First-principles data

Sr₂Pt₃PdAl₄ (P4̄m2, no. 115), V_Pt⁰ (4-fold site), 30-atom supercell; DFT-PBEsol; density of states within about 0.4 eV of the Fermi level 0.490 states/eV per atom